{"formula": "Ru(CO)(acac) adsorbed on the (0001) facet of Ru", "case": "acac: acetylacetonate", "xc": "rev-vdW-DF2", "d_min(Ru_ads-Ru_surf) [Å]": 2.44, "shortest interfacial O–Ru bond, adsorbate O to surface Ru [Å]": 2.22, "shortest interfacial C–Ru bond, adsorbate C to surface Ru [Å]": 2.03, "r_max(C–C), adsorbate-internal bonds [Å]": 1.50, "longest ruthenium-oxygen bond length in the adsorbate [Å]": 2.16, "longest carbon-oxygen bond length in the adsorbate [Å]": 1.30}